Computed values

At the EAM (force field) level, Pt3Co4 (I4/mmm, tetragonal) (remark: doubtful: the cell is unstable against strain in DFT) shows a modulus of rigidity (Hill average) of 61.70 GPa, a VRH-averaged elastic modulus E of 168.4 GPa, a C11 of 325.8 GPa, a C12 of 163.5 GPa, a C13 of 189.5 GPa and a C33 of 202.5 GPa.
At the MACE-MPA-0 (machine-learned potential) level, ordered Hg0.75Mg0.25S0.25Te0.75 (R3m, rhombohedral) shows a modulus of rigidity (Hill average) of 13.01 GPa, a VRH-averaged elastic modulus E of 34.83 GPa, a C11 of 58.97 GPa, a C12 of 28.91 GPa, a C13 of 21.57 GPa and a C33 of 61.13 GPa.
According to PET-OMat-S (machine-learned potential), ordered InP0.25As0.25Sb0.5 (C2, monoclinic) has a modulus of rigidity (Hill average) of 22.65 GPa, a VRH-averaged elastic modulus E of 57.94 GPa, a highest zone-center phonon frequency of the computed cell of 266.6 1/cm, a total-energy difference E − E(ordered P-4m2) of -3.839 meV/atom, a VRH Poisson's ratio of 0.279 and a hardness (Vickers, empirical estimate) of 3.420 GPa.
According to PBEsol, RhPt5Al4 (P4/mmm) has a modulus of rigidity (Hill average) of 57.77 GPa, a VRH-averaged elastic modulus E of 159.2 GPa, a C11 of 267.9 GPa, a C12 of 178.2 GPa, a C13 of 202.1 GPa and a C33 of 262.6 GPa.
At the PET-OMat-S (machine-learned potential) level, CuPt8 (I4/mmm, tetragonal) shows a modulus of rigidity (Hill average) of 57.00 GPa, a VRH-averaged elastic modulus E of 157.9 GPa, a C11 of 318.7 GPa, a C12 of 165.0 GPa, a C13 of 204.1 GPa and a C33 of 273.9 GPa.
At the PET-MAD-S 1.6+D3(BJ) (machine-learned potential) level, ordered Mg0.25Zn0.5Hg0.25Se (I-4, tetragonal) shows a modulus of rigidity (Hill average) of 21.34 GPa, a VRH-averaged elastic modulus E of 56.74 GPa, a C11 of 73.92 GPa, a C12 of 47.02 GPa, a C13 of 46.78 GPa and a C33 of 69.63 GPa.
According to MACE-MPA-0 (machine-learned potential), CoAlCu10 (P-62m, hexagonal) has a modulus of rigidity (Hill average) of 47.97 GPa, a VRH-averaged elastic modulus E of 128.5 GPa, a C11 of 204.8 GPa, a C12 of 120.5 GPa, a C13 of 77.92 GPa and a C33 of 241.7 GPa.
At the r2SCAN level, LiAg2SbSe4 (I-42m, tetragonal) shows a modulus of rigidity (Hill average) of 10.18 GPa, a VRH-averaged elastic modulus E of 27.95 GPa, a C11 of 41.79 GPa, a C12 of 30.25 GPa and a C13 of 34.46 GPa.
According to SevenNet-l3i5 (machine-learned potential), ordered Hg0.5Cd0.5S0.75Te0.25 (Cm, monoclinic) has a modulus of rigidity (Hill average) of 13.35 GPa, a VRH-averaged elastic modulus E of 36.53 GPa, a VRH Poisson's ratio of 0.368, a longitudinal wave velocity of the polycrystalline aggregate of 3.236 km/s, an aggregate shear-wave velocity V_S of 1.480 km/s and a Debye temperature from elastic constants of 161.7 K.
At the vdW-DF-cx level, SnCaS2 (P4/mmm, tetragonal) shows a modulus of rigidity (Hill average) of 33.35 GPa, a VRH-averaged elastic modulus E of 84.09 GPa, a total energy with respect to the P21/m structure of -17.72 meV/atom, a VRH Poisson's ratio of 0.261, a longitudinal wave velocity of the polycrystalline aggregate of 5.147 km/s and an aggregate shear-wave velocity V_S of 2.929 km/s.
At the MACE-MPA-0 (machine-learned potential) level, BiMg2SbO6 (R-3, rhombohedral) shows a modulus of rigidity (Hill average) of 68.46 GPa, a VRH-averaged elastic modulus E of 176.4 GPa, a C11 of 252.6 GPa, a C12 of 104.7 GPa, a C13 of 84.20 GPa and a C33 of 210.1 GPa.
According to MACE-MPA-0 (machine-learned potential), HgMg2S2Te (Imm2, orthorhombic) (on the lattice of Cd2HgS2Te) has a modulus of rigidity (Hill average) of 16.37 GPa, a VRH-averaged elastic modulus E of 41.94 GPa, a VRH Poisson's ratio of 0.281, a longitudinal wave velocity of the polycrystalline aggregate of 3.613 km/s, an aggregate shear-wave velocity V_S of 1.993 km/s and a Debye temperature from elastic constants of 213.7 K.
According to MACE-MPA-0 (machine-learned potential), PdK2Se2 (Cmc2_1, orthorhombic) has a modulus of rigidity (Hill average) of 9.35 GPa, a VRH-averaged elastic modulus E of 24.96 GPa, a VRH Poisson's ratio of 0.334, a longitudinal wave velocity of the polycrystalline aggregate of 3.090 km/s, an aggregate shear-wave velocity V_S of 1.543 km/s and a Debye temperature from elastic constants of 167.8 K.
At the rev-vdW-DF2 level, ZnHgS2 (P21/m) shows a modulus of rigidity (Hill average) of 8.21 GPa, a VRH-averaged elastic modulus E of 21.39 GPa and a VRH Poisson's ratio of 0.302.
At the MACE-MPA-0 (machine-learned potential) level, Al2Ga2B3P7 (R3m, rhombohedral) shows a modulus of rigidity (Hill average) of 45.56 GPa, a VRH-averaged elastic modulus E of 118.7 GPa, a C11 of 156.9 GPa, a C12 of 70.86 GPa, a C13 of 58.06 GPa and a C33 of 217.3 GPa.
At the PET-OMAD-S+D3(BJ) (machine-learned potential) level, ordered In0.6Ga0.4P0.8As0.2 (I-4m2, tetragonal) shows a modulus of rigidity (Hill average) of 32.58 GPa, a VRH-averaged elastic modulus E of 85.01 GPa, a C11 of 124.9 GPa, a C12 of 34.18 GPa, a C13 of 57.75 GPa and a C33 of 103.5 GPa.